Calculated properties

first intermediate of Si-N bond cleavage by OH⁻ in the silicon nitride cluster model Si(NH2)F2-NHSiH3 in aqueous solution, 3 further explicit waters, etchant at 1 mol/L, associative path; at this point: adduct
functional: ωB97M-V/SMD//B3LYP-D4
bond order (Wiberg) of the Si–N linkage to the departing fragment: 0.74
charge of the central Si in Knizia's intrinsic atomic orbital scheme: 1.86 e
q_IAO(leaving N): -1.19 e
WBI of the newly formed Si–O bond: 0.65

intermediate in the aqueous cleavage of the Si-N bond of Si(OPO(OH)2)(OH)2-NHSiH3 (a cluster model of nitride in phosphoric acid) by HF, 3 further explicit waters, etchant at 1 mol/L, associative path; at this point: adduct
functional: ωB97M-V/SMD//B3LYP-D4
bond order (Wiberg) of the Si–N linkage to the departing fragment: 0.44
charge of the central Si in Knizia's intrinsic atomic orbital scheme: 1.91 e
q_IAO(leaving N): -0.95 e
WBI of the newly formed Si–F bond: 0.50

second intermediate in the aqueous cleavage of the Si-N bond of Si(OSiH3)(NH2)2-NHSiH3 (a cluster model of silicon oxynitride) by OH⁻, 3 further explicit waters, etchant at 1 mol/L, associative path; at this point: adduct
functional: ωB97M-V/SMD//B3LYP-D4
bond order (Wiberg) of the Si–N linkage to the departing fragment: 0.40
charge of the central Si in Knizia's intrinsic atomic orbital scheme: 1.74 e
q_IAO(leaving N): -0.97 e

the second transition state in the aqueous cleavage of the Si-N bond of Si(NH2)2(OH)-N(SiH3)2 (a cluster model of silicon nitride) by HF, 3 further explicit waters, etchant at 1 mol/L, associative path; at this point: H transfer
functional: ωB97M-V/SMD//B3LYP-D4
bond order (Wiberg) of the Si–N linkage to the departing fragment: 0.67
charge of the central Si in Knizia's intrinsic atomic orbital scheme: 1.83 e
q_IAO(leaving N): -1.34 e

first transition state (TS1) for breaking the Si-N bond of the Si3N4 model cluster Si(NH2)3-N(SiH3)2 with H2SO4 in water, 3 further explicit waters, etchant at 1 mol/L, its parts already together, associative path; at this point: Si-O forms
functional: ωB97M-V/SMD//B3LYP-D4
bond order (Wiberg) of the Si–N linkage to the departing fragment: 0.84
charge of the central Si in Knizia's intrinsic atomic orbital scheme: 1.76 e
q_IAO(leaving N): -1.32 e
WBI(Si–O, forming): 0.09

fourth transition state in the aqueous cleavage of the Si-N bond of Si(NH2)F2-NH2 (a cluster model of silicon nitride) by HF with H3O⁺, 3 further explicit waters, etchant at 1 mol/L, its parts already together, associative path; at this point: H transfer
functional: ωB97M-V/SMD//B3LYP-D4
bond order (Wiberg) of the Si–N linkage to the departing fragment: 0.47
charge of the central Si in Knizia's intrinsic atomic orbital scheme: 1.94 e
q_IAO(leaving N): -0.76 e

fourth intermediate in the aqueous cleavage of the Si-N bond of Si(NHSiH3)F2-NHSiH3 (a cluster model of silicon nitride) by HF with H3O⁺, 3 further explicit waters, etchant at 1 mol/L, its parts already together, associative path; at this point: adduct
functional: ωB97M-V/SMD//B3LYP-D4
bond order (Wiberg) of the Si–N linkage to the departing fragment: 0.47
charge of the central Si in Knizia's intrinsic atomic orbital scheme: 1.92 e
q_IAO(leaving N): -0.93 e
WBI of the newly formed Si–O bond: 0.44

second transition state in the aqueous cleavage of the Si-N bond of SiH(NH2)2-NHSiH3 (a cluster model of hydrogen-rich nitride or polysilazane) by water, 3 further explicit waters, in pure water, associative path; at this point: H transfer
functional: ωB97M-V/SMD//B3LYP-D4
bond order (Wiberg) of the Si–N linkage to the departing fragment: 0.51
charge of the central Si in Knizia's intrinsic atomic orbital scheme: 1.52 e
q_IAO(leaving N): -1.03 e

the fourth transition state in the aqueous cleavage of the Si-N bond of Si(NH2)2F-NHSiH3 (a cluster model of silicon nitride) by HF2⁻, 6 further explicit waters, etchant at 1 mol/L, associative path; at this point: Si-N breaks
functional: ωB97M-V/SMD//B3LYP-D4
bond order (Wiberg) of the Si–N linkage to the departing fragment: 0.08
charge of the central Si in Knizia's intrinsic atomic orbital scheme: 1.93 e
q_IAO(leaving N): -1.02 e

sixth transition state in the aqueous cleavage of the Si-N bond of SiF3-NHSiH3 (a cluster model of silicon nitride) by water (helped by F⁻), 3 further explicit waters, etchant at 1 mol/L, associative path; at this point: Si-N breaks and H transfer
functional: ωB97M-V/SMD//B3LYP-D4
bond order (Wiberg) of the Si–N linkage to the departing fragment: 0.08
charge of the central Si in Knizia's intrinsic atomic orbital scheme: 1.99 e
q_IAO(leaving N): -1.00 e

intermediate in the aqueous cleavage of the Si-N bond of Si(OH)-NH at a corner of the cage Si4(NH)6, whose other corners bear H (a cluster model of silicon nitride) by HF, 3 further explicit waters, etchant at 1 mol/L, associative path; at this point: adduct
functional: ωB97M-V/SMD//B3LYP-D4
bond order (Wiberg) of the Si–N linkage to the departing fragment: 0.37
charge of the central Si in Knizia's intrinsic atomic orbital scheme: 1.80 e
q_IAO(leaving N): -0.95 e
WBI of the newly formed Si–F bond: 0.50

first transition state in the aqueous cleavage of the Si-N bond of Si(NH2)3-NHSi(NH2)3 (a cluster model of silicon nitride) by acid hydrolysis with H3O⁺, 3 further explicit waters, etchant at 1 mol/L, associative path; at this point: Si-O forms
functional: ωB97M-V/SMD//B3LYP-D4
bond order (Wiberg) of the Si–N linkage to the departing fragment: 0.80
charge of the central Si in Knizia's intrinsic atomic orbital scheme: 1.74 e
q_IAO(leaving N): -1.20 e
WBI(Si–O, forming): 0.20

first intermediate of Si-N bond cleavage by HF2⁻ in the silicon nitride cluster model SiF3-NHSiH3 in aqueous solution, 3 further explicit waters, etchant at 1 mol/L, associative path; at this point: adduct
functional: ωB97M-V/SMD//B3LYP-D4
bond order (Wiberg) of the Si–N linkage to the departing fragment: 0.74
charge of the central Si in Knizia's intrinsic atomic orbital scheme: 2.00 e
q_IAO(leaving N): -1.19 e

third transition state in the aqueous cleavage of the Si-N bond of Si(NH2)2F-NHSiH3 (a cluster model of silicon nitride) by water, 2 further explicit waters, in pure water, associative path; at this point: H transfer
functional: ωB97M-V/SMD//B3LYP-D4
bond order (Wiberg) of the Si–N linkage to the departing fragment: 0.52
charge of the central Si in Knizia's intrinsic atomic orbital scheme: 1.82 e
q_IAO(leaving N): -1.02 e

sixth transition state in the aqueous cleavage of the Si-N bond of Si(NH2)3-NHSi(CH3)3 (a cluster model of SiCN) by water (helped by H3PO4), 3 further explicit waters, etchant at 1 mol/L, associative path; at this point: H transfer
functional: ωB97M-V/SMD//B3LYP-D4
bond order (Wiberg) of the Si–N linkage to the departing fragment: 0.60
charge of the central Si in Knizia's intrinsic atomic orbital scheme: 1.73 e
q_IAO(leaving N): -1.08 e

first transition state for H3PO4-assisted hydrolysis of the Si–N bond in the silicon nitride cluster model Si(NH2)3-NHSiF3 in aqueous solution, 3 further explicit waters, etchant at 1 mol/L, associative path; at this point: Si-O forms
functional: ωB97M-V/SMD//B3LYP-D4
bond order (Wiberg) of the Si–N linkage to the departing fragment: 0.73
charge of the central Si in Knizia's intrinsic atomic orbital scheme: 1.76 e
q_IAO(leaving N): -1.22 e
WBI(Si–O, forming): 0.13